DFT results

| formula | space group | system | method | remark | top optical phonon [cm-1] |
|---|---|---|---|---|---|
| BaSe2S | P-421m | -1% uniaxial strain along [100] | hybrid DFT (HSE06) | without LO-TO splitting | 393 |
| Al2AgSe3I | No. 8 | - | MACE-MPA-0 (machine-learned potential) | without LO-TO splitting | 364 |
| Ca2Pd3In | R-3m | - | HSEsol | without LO-TO splitting | 245 |
| HgGaCl4 | P-1 | - | r2SCAN+D3(BJ) | without LO-TO splitting | 393 |